When orthorhombic ordered Mo$_{0.5}$W$_{0.5}$Co$_2$Ni (Cmmm, No. 65) is calculated with GGA-PBEsol, the v$_L$ (polycrystal) is 6.321 km s⁻¹, the transverse acoustic velocity v$_T$ in polycrystalline form is 3.375 km s⁻¹ and the θ$_D$ from elastic constants is 500.4 K.
We ran r²SCAN on monoclinic lutetium niobate (C2/m, No. 12) and found that its heat of formation is -3.3 eV atom⁻¹.
We ran r²SCAN on neutral V$_{\mathrm{Nb}}$ (5-fold site) in monoclinic Nb$_6$Si$_5$ (C2/c, No. 15) (44-atom cell, Si-rich growth conditions) and found that its energy of formation is 1.5 eV.
When orthorhombic Ba$_2$Pd$_4$Sb$_3$Sc (C222, No. 21) is calculated with r2SCAN+SOC, the density of states within about 0.4 eV of the Fermi energy is 0.540 states/eV per atom.
We ran vdW-DF-C09 on Mg$_{\mathrm{Sb}}$ in rhombohedral antimony (1 out of 32) and found that its density of states within about 0.4 eV of the Fermi energy is 0.234 states/eV per atom.
When the (100) surface of FeCu8 (I4/mmm) (7.6 Å film) is calculated with r²SCAN (remark: not the ground state), the calculated VBM–CBM gap is 0.0 eV.
When Ti5C2N3 (Immm) is calculated with BEEF-vdW, the heat of formation is -1.4 eV atom⁻¹.
When Ba3In2As2P2 (Cm) is calculated with r²SCAN, the mean nearest-neighbor distance d$_{NN}$(As) is 2.679 Å and the mean nearest-neighbor distance d$_{NN}$(P) is 2.583 Å.
When Mg substituting for In in InSnSb (P63mc) (12.5% Mg) is calculated with r2SCAN-L, the density of states within about 0.4 eV of the Fermi energy is 0.358 states/eV per atom.
When the (10$\bar{1}$0) facet of trigonal AgCu$_2$Sb$_2$Sr (P$\bar{3}$m1, No. 164) (film 7.6 angstroms in thickness) is calculated with GGA-PBEsol, the surface energy is 0.8 J m-2.
We ran DFT-LDA on neutral As$_{\mathrm{Ga}}$ (site 4 of 4) in monoclinic As$_4$Ga$_4$InN (Cm, No. 8) (30-atom supercell, elemental reference states) (remark: doubtful: it includes the strain energy of another functional's geometry) and found that its energy of formation is 2.4 eV.
We ran r2SCAN+rVV10 on Cd$_{\mathrm{Tl}}$ (next to 2 At and 4 Br) in orthorhombic AtBr$_3$Tl$_4$ (Cmmm, No. 65) (1 out of 16) (remark: doubtful: it includes the strain energy of another functional's geometry) and found that its substitutional energy is 1.3 eV.